Computed values

LDA run on TaHf₂S₅Te [Cm, No. 8], 2D slab, 1L (remark: doubtful) finished: workfunction = 5.1 eV
r2SCAN run on NiMg₄O₅ [C2/m, No. 12], (100) slab, 17.1 Å thin film finished: workfunction = 4.2 eV
r2SCAN run on InAg₂Mg₂ [P4/mbm, No. 127], (100) slab, 3.8 Å thin film finished: workfunction = 3.9 eV
HSE06 run on LaCaSi₂ [Cmcm, No. 63], (001) slab, 13.1 Å thin film finished: workfunction = 3.7 eV